formula, space group, system, theory, result
orthorhombic MnCoSi, Pnma, "(010) surface, 5.4 Å film", DFT-PBEsol, average nearest-neighbor distance 2.301 Å; slab thickness d between the centres of the outermost atoms 3.839 Å; shortest interatomic distance 2.205 Å
magnesium cadmium zinc oxide MgCdZnO3, P2_1/m, "(100) slab, 5.5 Å film", DFT (r2SCAN), average nearest-neighbor distance 2.012 Å; slab thickness d between the centres of the outermost atoms 5.034 Å; shortest interatomic distance 1.916 Å
platinum nickel germanide PtNiGe, I-4m2, "(100) slab, 3.9 Å film", DFT-PBE, average nearest-neighbor distance 2.382 Å; slab thickness d between the centres of the outermost atoms 2.103 Å; shortest interatomic distance 2.352 Å
GaAlAsP, Cm, "(010) slab, 11.8 Å film", DFT (r2SCAN), average nearest-neighbor distance 2.368 Å; slab thickness d between the centres of the outermost atoms 10.44 Å; shortest interatomic distance 2.315 Å
W3TeSe5, -, two-dimensional structure, DFT-PBEsol, average nearest-neighbor distance 2.543 Å; distance between the outermost atomic planes 3.564 Å; unit-cell parameter a 5.723 Å; mean interatomic distance between tellurium and its 3 nearest neighbouring atoms 2.705 Å; mean interatomic distance between selenium and its 3 nearest neighbouring atoms 2.525 Å
ordered Sc0.8Al0.2N, C2/m, "(110) slab, 8.8 Å film", DFT-PBEsol, average nearest-neighbor distance 2.029 Å; slab thickness d between the centres of the outermost atoms 7.971 Å; shortest interatomic distance 1.859 Å
wurtzite cadmium(II) selenide, P6_3mc, "(11-20) slab, 4.3 Å film", DFT (r2SCAN), average nearest-neighbor distance 2.582 Å; slab thickness d between the centres of the outermost atoms 2.581 Å; shortest interatomic distance 2.582 Å
rutile HfO2, P42/mnm, "(001) surface, 6.4 Å film", DFT-PBEsol, average nearest-neighbor distance 1.947 Å; slab thickness d between the centres of the outermost atoms 4.951 Å; shortest interatomic distance 1.924 Å
zinc-blende GaAs, F-43m, "(110) surface, 6.1 Å film", DFT-PBE, average nearest-neighbor distance 2.488 Å; slab thickness d between the centres of the outermost atoms 4.552 Å; shortest interatomic distance 2.473 Å
SbAs (antimony arsenide), R3m, "(11-20) slab, 10.1 Å film", DFT (LDA), average nearest-neighbor distance 2.624 Å; slab thickness d between the centres of the outermost atoms 7.808 Å; shortest interatomic distance 2.544 Å
Ga2Al3P2As3, Imm2, "(100) slab, 8.0 Å film", DFT-PBE, average nearest-neighbor distance 2.391 Å; slab thickness d between the centres of the outermost atoms 6.601 Å; shortest interatomic distance 2.342 Å
AlPO4 (aluminum orthophosphate), P2_1, "(001) slab, 9.0 Å film", DFT-PBE, average nearest-neighbor distance 1.578 Å; slab thickness d between the centres of the outermost atoms 7.313 Å; shortest interatomic distance 1.480 Å
calcium phosphide Ca2P, R-3m, "(10-11) slab, 14.2 Å film", DFT-PBEsol, average nearest-neighbor distance 2.770 Å; slab thickness d between the centres of the outermost atoms 11.66 Å; shortest interatomic distance 2.702 Å
RuCuAl2 intermetallic, P4/mmm, "(110) slab, 4.3 Å film", DFT-PBEsol, average nearest-neighbor distance 2.542 Å; slab thickness d between the centres of the outermost atoms 2.312 Å; shortest interatomic distance 2.524 Å
tolbachite (copper dichloride), -, "two-dimensional structure, 2 layers", r2SCAN+D3(BJ), average nearest-neighbor distance 2.278 Å; distance between the outermost atomic planes 8.476 Å; average spacing between adjacent layers 5.748 Å
IrPtGeSi, P2_1/m, "(010) slab, 3.6 Å film", DFT-PBEsol, average nearest-neighbor distance 2.353 Å; slab thickness d between the centres of the outermost atoms 3.003 Å; shortest interatomic distance 2.312 Å
gold aluminum sulfide AuAlS3, Cc, "(010) slab, 22.5 Å film", DFT-PBEsol, average nearest-neighbor distance 2.304 Å; slab thickness d between the centres of the outermost atoms 20.44 Å; shortest interatomic distance 2.161 Å
GeBi2Te4, R-3m, "two-dimensional structure, 1 layer", rVV10, average nearest-neighbor distance 3.079 Å; distance between the outermost atomic planes 11.21 Å; unit-cell parameter a 4.402 Å
ordered W0.5Mo0.5, Cmmm, "(010) slab, 11.2 Å film", DFT-PBE, average nearest-neighbor distance 2.684 Å; slab thickness d between the centres of the outermost atoms 8.803 Å; shortest interatomic distance 2.666 Å
RuFe2 intermetallic, Fmmm, "(100) slab, 5.7 Å film", DFT-PBE, average nearest-neighbor distance 2.394 Å; slab thickness d between the centres of the outermost atoms 4.191 Å; shortest interatomic distance 2.369 Å
titanium chromium nitride TiCrN2, P4/mmm, "(110) slab, 8.3 Å film", DFT-PBEsol, average nearest-neighbor distance 2.016 Å; slab thickness d between the centres of the outermost atoms 6.318 Å; shortest interatomic distance 1.940 Å
indium gallium arsenide In2GaAs3, P3m1, "(11-20) slab, 8.5 Å film", DFT-PBE, average nearest-neighbor distance 2.569 Å; slab thickness d between the centres of the outermost atoms 7.170 Å; shortest interatomic distance 2.473 Å
Hg2AsI, R3m, "(11-20) slab, 6.7 Å film", DFT-PBEsol, average nearest-neighbor distance 2.589 Å; slab thickness d between the centres of the outermost atoms 5.069 Å; shortest interatomic distance 2.500 Å
Cd3Zn3TeS2Se3, P31m, "(10-10) slab, 6.3 Å film", DFT-PBE, average nearest-neighbor distance 2.424 Å; slab thickness d between the centres of the outermost atoms 4.491 Å; shortest interatomic distance 2.270 Å